Calculated properties

At the HISS level, an O dangling bond (back-bonded to two Al atoms) with added H near the amorphous Al₂O₃/monolayer MoS₂ interface (1.2 Å into the amorphous Al2O3 from interface 1) (remark: one site in one model; a lower structure may be missing; not checked against measurements) shows a dissociation energy for release of a free H atom, defect charge q = 0 in both initial and final states of 5.64 eV, a binding energy (positive if bound) relative to a free H atom (Fermi level at mid-gap of monolayer MoS2) of 4.91 eV and a binding energy (positive if bound) relative to a free H atom (Fermi level at the CBM of monolayer MoS2) of 3.84 eV.